compound	system	functional	remark	barrier for the same area of wall without the defect [eV]
F in place of O at the 180° domain wall on (010) in polar orthorhombic (Pca21) HfO2	with the tetragonal pattern kept and the polar layers in register, charge +1, defect at (0.25, 0.25, 0.25) of the non-polar parent's cell, 4-fold O site, one defect per 53 Å² of wall, wall moving with oxygen staying in its cation tetrahedron	r2SCAN+rVV10	not checked against measurements	0.264